crystal & symmetry & case & functional & remark & result \\
\hline
p(2×1)-O/Mo(110) (0.5 ML, threefold hollow) & - & C atom (bonded to 3 C and Ru; one of 2 alike) of intact adsorbed tricarbonyl(2,3-dimethylbutadiene)ruthenium, at a coverage of 0.89/nm² & RPBE ΔSCF on r2SCAN+rVV10 geometries & not checked against measurements; at best metastable, as a reacted form is lower & core-level C 1s binding-energy shift (relative to C bonded to 3 C and Ru in gaseous Ru(dmbd)(CO)3, after adding the adsorbate-free surface's work function) -1.31 eV \\
α-alumina & R-3c & F–H complex (F_O–H_i), charge +1, spin 1/2, about C1 symmetry, nucleus: Al with 5 O at 1.86 to 1.95 Å, 1 H at 1.93 Å and 1 F at 2.03 Å, 1.93 Å from the atom with the most spin & r2SCAN on HSE06 geometries & this charge is never the stable one; the isotropic part lacks core polarization & isotropic ²⁷Al hyperfine coupling a -21.2 MHz; axial ²⁷Al hyperfine coupling b (A∥ = a + 2b) 3.64 MHz \\
fragmentation of gaseous Cu(PH3) into Cu⁻ and PH3 upon electron attachment & - & - & PBE0-D3(BJ)//ωB97X-D3(BJ) & not checked against measurements & thermochemical threshold energy at 0 K -0.60 eV \\
single Sb atom on freestanding 1H-WS2 monolayer with an S divacancy formed by removing the top and bottom S atoms of one column & - & - & r2SCAN+rVV10 & this method missed its lab check; a lower state that displaces an atom of the sheet isn't counted & binding energy (at its deepest site, against the free atom, positive if bound) 2.65 eV; energy relative to bulk Sb (at its deepest site) 0.14 eV; energy relative to an adatom on the pristine sheet (at its deepest site) -2.42 eV \\
gas-phase reaction InMe2(nBu) → InHMe2 + C4H8 & - & C4H8: 1-butene & r2SCAN-D4//PBE0-D3(BJ) & not checked against measurements & reaction enthalpy at 298 K 94.6 kJ/mol \\
a-Si3N4 with 4.3 NH2/nm² and 4.3 NH/nm² & - & reaction N-H* + WF6 → N-WF5* + HF at a full inhibitor layer of acetic acid (bound by AcOH + NH2* → C2H3O2* + NH3; 4.3 per nm²), less one molecule per cell,, simulation cell cross-section 1.16 nm² & r2SCAN+rVV10 & one patch of a glass that a learned potential made; the slab has a lower form & reacting W-N distance at the transition state 2.01 Å; reacting N-H distance at the transition state (shorter of two) 1.42 Å; reacting N-H distance at the transition state (longer of two) 2.88 Å; reacting W-F distance at the transition state 2.26 Å; reacting H-F distance at the transition state 1.06 Å \\
CH3 adsorbate on the Al/Co-terminated CoAl(110) facet & - & - & rev-vdW-DF2 & this method missed its lab check on binding energies & harmonic free energy of adsorption at 10 Pa (200 °C) -1.08 eV; harmonic free energy of adsorption at 10 Pa (300 °C) -0.83 eV; harmonic free energy of adsorption at 10 Pa (400 °C) -0.59 eV \\
monoclinic zirconia & P2_1/c & Cl-on-O substitution (ClO), charge 0, spin 1/2, on the O site with 3 Zr at a mean 2.09 Å, about C1 symmetry, nucleus: O with 4 Zr at 2.10 to 2.30 Å, 2.1 Å from the atom with the most spin & DFT-HSE06 & - & principal ¹⁷O hyperfine value (smallest in size) 6.95 MHz; principal ¹⁷O hyperfine value (middle in size) 9.67 MHz; principal ¹⁷O hyperfine value (largest in size) -11.8 MHz; core-polarization part of the isotropic ¹⁷O hyperfine coupling 3.06 MHz \\
bare Ir(111) & - & Ti atom (bonded to 4 Cl, and to 2 Ir of the surface) of intact adsorbed TiCl4, coverage 0.98 per nm² & RPBE ΔSCF on r2SCAN+rVV10 geometries & not checked against measurements; less sure for a transition metal in a compound & core-level Ti 2p3/2 binding-energy shift (relative to Ti bonded to 4 Cl in gaseous TiCl4, after adding the adsorbate-free surface's work function) -4.07 eV \\
the gas-phase dissociative ionization e⁻ + AsMe2(SMe) → AsMe2 + SMe⁺ + 2 e⁻ & - & - & B2GP-PLYP-D3(BJ)//ωB97X-D3(BJ) & not checked against measurements & thermochemical threshold energy at 0 K 11.72 eV \\
α-germanium selenide & - & O-on-Se substitution (OSe) & r2SCAN+rVV10 with HSE06 band edges & a charge may not be stable; a further charge may be stable & highest stable charge 0.00 e; lowest stable charge -2 e \\
a-InGaZnO4 (low density, 4.75 g/cc) & - & In atom (bonded to 5 O; 3.75 Å from the defect) at an O vacancy (charge 0; the missing O was bonded to 2 Ga and 1 Zn; nearest metals Ga at 2.1 Å, Ga at 2.4 Å, Zn at 2.6 Å, In at 3.6 Å and In at 3.6 Å) & LAK on r2SCAN geometries & such values missed their lab check, which had only other elements; a learned potential made the glass & quadrupole coupling C_Q of ¹¹⁵In 275 MHz \\